DFT results

a-InGaZnO4 (low density, 5.24 g/cc), O atom (neighbours Ga at 1.77 Å (which has 4 O), Zn at 1.96 Å (4 O), Zn at 1.97 Å (4 O); 2.96 Å from the defect) at an O vacancy holding one H (charge +1; as H on metal; the missing O was bonded to 2 Ga and 1 Zn; nearest metals Ga at 1.8 Å, Zn at 2.0 Å, Ga at 2.7 Å, Zn at 3.1 Å and Zn at 3.6 Å) / r2SCAN ΔSCF (remark: not checked against measurements; a learned potential made the glass; without the cell's charged background, about 0.2 eV higher per unit of positive charge) / oxygen 1s core-level binding energy minus its mean value in the film without defects: 0.29 eV